Computed values

[PET-OMat-S (machine-learned potential)] Ir₅RhSi₄ (C2/m), +3.6% biaxial strain in the (001) plane: mean atomic volume = 15.2 Å³/atom